First-principles data

DFT (PBEsol) predicts that ordered Ga0.5Al0.5N in R3m, No. 160 (biaxial ε∥ = +2%, (0001) plane) has a volume of 11.3 Å³ per atom.